Co (space group #225), in tension along [100], other stresses relaxed by PBEsol -> μ_tot (per 1-atom cell, 0% tensile strain) 1.61 μ_B, μ_tot (per 1-atom cell, 1% tensile strain) 1.61 μ_B, μ_tot (per 1-atom cell, 2.5% tensile strain) 1.62 μ_B, μ_tot (per 1-atom cell, 5% tensile strain) 1.62 μ_B, μ_tot (per 1-atom cell, 7.5% tensile strain) 1.64 μ_B, μ_tot (per 1-atom cell, 10% tensile strain) 1.66 μ_B
α-cristobalite SiO2(101) slab bearing 4.9 single silanols (≡Si-OH) per square nanometer of surface, band of the O-H stretch of weakly hydrogen-bonded OH bonded to Si (the higher in wavenumber of 2 such; 2 modes per cell) at the reacting site before the step O-HfCl3* + O → O-HfOCl2* + Cl (earlier: HfCl4 binds at O-H and loses Cl as HCl), 1.6 nm² cell by r2SCAN+rVV10 -> mean length of the bonds involved in the stretch 0.963 angstrom, interatomic force constant along the bond axis, from the Cartesian Hessian 49.1 eV/Å², d(H···Cl/O) 2.54 angstrom
monoclinic ZrO2, N–Ta defect pair (N(O)–Ta(Zr)), charge 0, on the O site with 4 Zr at 2.15 to 2.27 Å, atom: O with 1 Ta at 1.98 Å and 2 Zr at 2.14 to 2.21 Å, 2.0 Å from the defect by PBEsol ΔSCF on r2SCAN geometries (remark: such values missed their lab check) -> O 1s binding energy shift with respect to the corresponding site in the pristine bulk 0.25 eV, ΔEB(O 1s) relative to the perfect-crystal O site average 0.02 eV
reaction TiCpCl3* → TiCl3* + (Cp)* on Si/Ti-terminated Ti5Si3(0001) by harmonic transition-state theory on optB88-vdW//rev-vdW-DF2 (remark: the same calculation in rev-vdW-DF2 missed its lab check on barriers; the program warned about an electronic state; it probably has a faster way to split; the saddle is mainly another motion than the bond's breaking) -> lg(k_fwd/s⁻¹) at 200 °C 0.3, lg(k_fwd/s⁻¹) at 300 °C 2.6, lg(k_fwd/s⁻¹) at 400 °C 4.2, log10(k_rev/s⁻¹) at 300 °C, per site at unit coverages -12.9, log10 of the reaction probability per gas-surface collision at 300 °C 0.0
atomic Cl adsorbed on Ru/Si-terminated CsCl-type RuSi(110) precovered with 16.5 Ru per nm², 0.97 nm² cell by r2SCAN+rVV10//rev-vdW-DF2 (remark: the same calculation in rev-vdW-DF2 missed its lab check on clean surfaces; the surface itself rearranges; the program warned about an electronic state) -> adsorption energy E_ads (negative = bound) -4.60 eV, shift in adsorption energy vs. the clean surface (positive if weaker) -1.53 eV
reaction RhCp(CO)2* → RhCp(CO)* + CO* on Rh(211) precovered with 7.9 O per nm², 1.78 nm² cell by harmonic transition-state theory on optB88-vdW//rev-vdW-DF2 (remark: the same calculation in rev-vdW-DF2 missed its lab check on clean surfaces' barriers; the layer rearranges into a higher form than its reference, and a lower one may exist; an adsorbate's ring lies on the surface, and has nearly left its metal; the barrier may be too high, as the path starts above the reactants' lowest state; may be too fast, as any rise to the separated fragments isn't counted) -> lg(k_fwd/s⁻¹) at 200 °C 6.8, lg(k_fwd/s⁻¹) at 300 °C 7.9, lg(k_fwd/s⁻¹) at 400 °C 8.7
bare (110)-oriented Mo, band of the C-H stretch of CH3 bonded to C (the lower in wavenumber of 2 such; one mode per cell) at the reacting site before the step Et* + H* → C2H6 (earlier: C2H6 dissociates at a bond to H), 1.1 nm² cell by r2SCAN+rVV10 (remark: such values missed their lab check in r2SCAN+rVV10) -> harmonic frequency ω 2357 cm^-1, Morse-corrected vibrational frequency 2226 cm^-1, harmonic wavenumber with deuterium substituted for hydrogen 1721 cm^-1
gaseous CoCp(CO)(py)⁺, doublet, cation of: carbonyl(cyclopentadienyl)(pyridine)cobalt by ωB97X-D3(BJ) -> Hirshfeld partial charge on cobalt 0.18 e, Cp ligand charge (Hirshfeld) 0.27 e, Hirshfeld charge of the carbonyl ligand 0.14 e, summed Hirshfeld atomic charges of the pyridine ligand 0.41 e, Hirshfeld spin population on the Co atom 0.96, Hirshfeld spin on Cp 0.02
hydroxylated α-Al2O3(0001) (15.3 bridging OH/nm²), C atom (bonded to H and 3 C; one of 3 alike) of intact adsorbed Al(iBu)3, coverage 0.73 per nm² by r2SCAN ΔSCF on r2SCAN+rVV10 geometries (remark: not checked against measurements) -> core-level C 1s binding-energy shift (relative to C bonded to H and 3 C in gaseous Al(iBu)3) -1.67 eV, initial-state part of the C 1s shift (relative to C bonded to H and 3 C in gaseous Al(iBu)3) -0.87 eV, final-state (screening) part of the C 1s shift (relative to C bonded to H and 3 C in gaseous Al(iBu)3) -0.80 eV
adsorbed AlCl2I on θ-CuAl2(101) with mixed Al/Cu termination by detailed balance with unit sticking on RPBE//rev-vdW-DF2 (remark: the same calculation in rev-vdW-DF2 missed its lab check on binding energies) -> base-10 logarithm of the desorption rate constant in s⁻¹ at 200 °C 8.7, base-10 logarithm of the desorption rate constant in s⁻¹ at 300 °C 10.1, base-10 logarithm of the desorption rate constant in s⁻¹ at 400 °C 11.0
PbTiO3 (perovskite), (110) film at +2% biaxial strain, space group P1, pseudocubic axes a ≤ b, single domain at 0 K and fixed strain by LDA (remark: the same calculation in r2SCAN+rVV10 missed its lab check; the cell is polar, so this may be a frozen ferroelectric's response; one mode may be slightly unstable) -> average total (electronic + ionic) dielectric constant 231, static k value in the film thickness direction 148, static dielectric tensor component εaa 248, b-axis static k value 169, c-axis static dielectric constant 276
monoclinic HfO2 (space group #14), La–W defect pair (La(Hf)–W(Hf)), charge +2, spin 1/2, about C1 symmetry, nucleus: Hf with 7 O at 2.01 to 2.24 Å, 2.22 Å from the atom with the most spin by PBEsol on HSE06 geometries -> spin density integrated over the atom's Voronoi cell -0.004 electrons
amorphous In-Ga-O with In:Ga = 1:1, O atom (bonded to 2 In and 2 Ga; to 1 In and 2 Ga without the defect; 4.00 Å from the defect) at interstitial H (charge +1; as a hydroxyl; nearest metals Ga at 2.5 Å, In at 2.7 Å, In at 2.7 Å, Ga at 2.8 Å and In at 3.1 Å) by LAK on r2SCAN geometries (remark: such values missed their lab check; a learned potential made the glass) -> ¹⁷O quadrupolar coupling constant C_Q 3.35 MHz
reaction TaBr5* + Al* -> TaBr4* + AlBr* on aluminum-terminated Al3Ta(110) precovered with 17.2 Al/nm², 1.4 nm² cell by rev-vdW-DF2 (remark: this method missed its lab check on clean surfaces' barriers; the saddle has no imaginary mode on a rigid slab; the clean surface was searched harder than the layer) -> transition-state energy relative to that on the clean surface, both referenced to the gas phase 0.85 eV
near-interface V_Si in the HfO2/SiO2/Si(110) gate stack, 6.5 Å into the Si from interface 1, the upper (110) face of Si against SiO2, at a site bonded to 4 Si, Fermi level at the VBM of Si, against Si by r2SCAN (remark: one site in one model; a nearby site is lower; a lower state of another sort isn't counted; a broken-symmetry spin state; not checked against measurements) -> E_form(q = 0) 3.50 eV
polar orthorhombic ZrO2 (space group 29) with cation-site Nd at 6.25% and compensating O vacancies on 1.56% of the O sublattice, (001) film at 0% biaxial strain, one quasi-random Zr30Nd2O63 cell, uniform polarization reversal with oxygen crossing the cation planes, through Pbcm by r2SCAN+rVV10 (remark: this method missed its lab check; real films switch at far lower fields) -> intrinsic switching field from the maximum slope of the energy path, forward 14.6 MV/cm, Ec,int from the path's maximum slope, backward direction 14.0 MV/cm
Si0.5Ge0.5(100)-2×1 with one H saturating the dangling bond of each dimer atom, etch step (*Ge)(*GeH)(*Si)SiH → the surface without it + SiH2(g) (SiH2 leaving, with its neighbour's H), at the Si that starts bonded to H at 1.49, Si at 2.36, Ge at 2.40 and Ge at 2.45 Å, whose 2.40 Å bond breaks, whose 2.36 Å bond breaks, whose 2.45 Å bond breaks, 1.22 nm² cell by r2SCAN+rVV10 (remark: one random arrangement of the alloy; the saddle covers only part of the step) -> Si-H distance at the transition state (a bond that the reaction forms) 2.00 Å, germanium–hydrogen separation in the transition state for the bond that breaks 1.59 angstrom, Si···Ge distance in the TS, shorter of the two bonds that break 2.39 angstrom, Si···Ge distance in the TS, longer of the two bonds that break 2.89 angstrom, scissile Si–Si bond length in the transition-state geometry 2.36 angstrom, lower limit for the imaginary reaction-coordinate frequency of the activated complex 578 cm^-1
reaction Co(tmeda)Cl2* → CoCl2* + tmeda* on Si-terminated CoSi2(111) precovered with 6.1 I per nm², 1.49 nm² cell, tmeda: tetramethylethylenediamine by harmonic transition-state theory on RPBE//rev-vdW-DF2 (remark: an adsorbed state may be short-lived; the layer rearranges into a higher form than its reference, and a lower one may exist; the search may have missed a lower arrangement of the layer; getting through the layer probably has a higher barrier; may be too fast, as any rise to the separated fragments isn't counted; the reactant is unbound in this method, so this means little) -> lg(k_fwd/s⁻¹) at 200 °C -3.2, lg(k_fwd/s⁻¹) at 300 °C -0.3, lg(k_fwd/s⁻¹) at 400 °C 1.8
gaseous CF2CFCF2, name: pentafluoroallyl radical by G0W0@ωB97X-D3(BJ)//ωB97X-D3(BJ) (remark: not checked against measurements) -> binding energy of occupied level 7, counted from the highest, with levels of like energy grouped 17.1 eV, binding energy of occupied level 8, counted from the highest, with levels of like energy grouped 17.3 eV, binding energy of occupied level 9, counted from the highest, with levels of like energy grouped 18.3 eV, binding energy of occupied level 10, counted from the highest, with levels of like energy grouped 18.8 eV, binding energy of occupied level 11, counted from the highest, with levels of like energy grouped 18.9 eV, binding energy of occupied level 12, counted from the highest, with levels of like energy grouped 19.3 eV
MoSi2 (space group #139), Rh diffusion by exchange with a vacancy, starting from Rh on Si's site and a vacancy of Si, whose lowest pair has Rh moved to Mo's site by PBEsol on r2SCAN geometries (remark: the same calculation in r2SCAN missed its lab check; may not be converged with the cell's size; an upper bound) -> Q at fixed vacancy concentration 0.39 eV
w-AlN, B–N defect pair (B(Al)–N(i)), charge 0, spin 1/2, about Cs symmetry, nucleus: B with 4 N at 1.51 to 1.64 Å, part of the defect, 1.51 Å from the atom with the most spin by DD-PBE0 on HSE06 geometries -> isotropic hyperfine parameter a for ¹¹B -18.2 MHz, dipolar hyperfine coupling T of ¹¹B (A∥ = a_iso + 2T) 2.51 MHz, boron-11 quadrupole coupling constant (QCC) -0.47 MHz, spin density integrated over the atom's Voronoi cell -0.002 electrons
amorphous InGaZnO4 (cooled at 3 K/ps), O atom (bonded to 1 In, 1 Ga and 2 Zn; 3.13 Å from the defect) at an O vacancy (charge 0; the missing O was bonded to 2 In and 1 Ga; nearest metals In at 1.4 Å, In at 2.3 Å, Ga at 2.4 Å, In at 3.1 Å and Zn at 3.2 Å) by LAK on r2SCAN geometries (remark: such values missed their lab check; a learned potential made the glass) -> ¹⁷O quadrupolar coupling constant C_Q 4.53 MHz
amorphous indium gallium zinc oxide with an atomic ratio of In:Ga:Zn = 5:1:3, O atom (bonded to 4 In; 2.70 Å from the defect) (the lower in coupling of 2 such) at an O vacancy holding one H (charge -1; as H on metal; the missing O was bonded to 4 In; nearest metals In at 1.8 Å, In at 1.9 Å, In at 2.1 Å, In at 2.8 Å and Ga at 3.7 Å) by r2SCAN (remark: such values missed their lab check; a learned potential made the glass; it may ionize in a larger cell; metals trap two of the electrons, and in HSE06 such forms are almost never as stable as charge +1) -> ¹⁷O quadrupolar coupling constant C_Q -3.73 MHz, η (EFG) 0.45
amorphous indium gallium zinc oxide with an atomic ratio of In:Ga:Zn = 2:1:2, O atom (bonded to 3 In and 1 Zn; 3.18 Å from the defect) at an O vacancy holding one H (charge +1; as H on metal; the missing O was bonded to 1 In and 3 Zn; nearest metals Zn at 1.9 Å, Zn at 2.3 Å, Zn at 2.5 Å, In at 2.8 Å and Zn at 3.8 Å) by LAK on r2SCAN geometries (remark: such values missed their lab check; a learned potential made the glass) -> ¹⁷O quadrupolar coupling constant C_Q 1.96 MHz